Computed values

compound	symmetry	method	plasma energy of the free electrons [eV]
LuY2BeB5	Amm2	r2SCAN, from the optical spectrum	4.41
Na$_3$Hg	#225	r2SCAN, from the optical spectrum	5.28